Computed values

r2SCAN run on tetragonal TaNi [P4/mmm], neutral v_{Ni} center, simulation box of 32 atoms finished: average outward movement of the atoms coordinating the defect site = -0.005 angstrom, maximum atomic displacement in the host lattice = 0.119 angstrom
r2SCAN run on monoclinic Ac2MnNiO6 [C2/m], neutral v_{Ni} center, simulation box of 40 atoms finished: average outward movement of the atoms coordinating the defect site = 0.092 angstrom, maximum atomic displacement in the host lattice = 0.156 angstrom
PBEsol run on monoclinic Sn3Ge4SeTe6 [Cm], neutral v_{Ge} center (site 1 of 4), simulation box of 42 atoms finished: average outward movement of the atoms coordinating the defect site = 0.006 angstrom, maximum atomic displacement in the host lattice = 0.167 angstrom
r2SCAN run on Rh3Ni5 [I-4m2], neutral Ni vacancy (next to 6 Ni and 6 Rh), 32-atom cell finished: average outward movement of the atoms coordinating the defect site = -0.015 angstrom, maximum atomic displacement in the host lattice = 0.045 angstrom
r2SCAN run on orthorhombic ordered Mg0.4Cd0.6S [Imm2], neutral v_{Cd} center (site 1 of 2), simulation box of 30 atoms finished: average outward movement of the atoms coordinating the defect site = -0.051 angstrom, maximum atomic displacement in the host lattice = 0.071 angstrom
r2SCAN run on MgCdZn5O7 [R3m], neutral Cd-on-Zn antisite (site 1 of 5), 42-atom cell finished: average outward movement of the atoms coordinating the defect site = 0.182 angstrom, maximum atomic displacement in the host lattice = 0.183 angstrom
r2SCAN run on In4P3Sb [R3m], neutral Sb vacancy, 32-atom cell finished: average outward movement of the atoms coordinating the defect site = -0.233 angstrom, maximum atomic displacement in the host lattice = 0.477 angstrom
HSE06 run on MgCdZnO3 [C2/m], neutral Cd-on-Mg antisite, 36-atom cell finished: average outward movement of the atoms coordinating the defect site = 0.127 angstrom, maximum atomic displacement in the host lattice = 0.198 angstrom
r2SCAN+rVV10 run on orthorhombic TaWSe4 [Pmma], neutral W_{Se} center (next to 2 Ta and 1 W), simulation box of 24 atoms finished: average outward movement of the atoms coordinating the defect site = -0.100 angstrom, maximum atomic displacement in the host lattice = 0.132 angstrom
r2SCAN run on tetragonal ordered Sn0.5Ge2.5N4 [I-4], neutral v_{N} center (next to 3 Ge), simulation box of 28 atoms finished: average outward movement of the atoms coordinating the defect site = -0.046 angstrom, maximum atomic displacement in the host lattice = 0.159 angstrom
r2SCAN run on hexagonal BaAlGe [P6_3/mmc], neutral v_{Ge} center, simulation box of 48 atoms finished: average outward movement of the atoms coordinating the defect site = -0.056 angstrom, maximum atomic displacement in the host lattice = 0.122 angstrom
r2SCAN+D3(BJ) run on orthorhombic NbW3S6Se2 [Imm2], neutral v_{S} center (next to 1 Nb and 2 W), simulation box of 24 atoms finished: average outward movement of the atoms coordinating the defect site = -0.059 angstrom, maximum atomic displacement in the host lattice = 0.137 angstrom